Crystal, Space group, Theory, ρ_calc [g/cm3], Average nearest-neighbor distance [Å], Lattice constant a [Å], Lattice constant c [Å], Average distance from the Y site to its 6 nearest neighbors [Å]
ScY2AlN4, R-3m, r2SCAN meta-GGA, 5.188, 2.271, 3.269, 31.72, 2.376